Computed values

HSE06 predicts that Ge2Si (I4/mmm) (remark: doubtful: it includes the strain energy of another functional's geometry) has an enthalpy of formation of 0.5 eV atom⁻¹.
GAM predicts that BaLuP<sub>2</sub>O<sub>8</sub> (P-3m1) has an enthalpy of formation of -2.5 eV atom⁻¹.
LDA predicts that Zn<sub>4</sub>N<sub>2</sub>Se (Cmcm) (remark: doubtful: it includes the strain energy of another functional's geometry) has an enthalpy of formation of -0.2 eV atom⁻¹.
PBEsol predicts that MnCr<sub>5</sub> (Cmmm) has an enthalpy of formation of 0.0 eV atom⁻¹.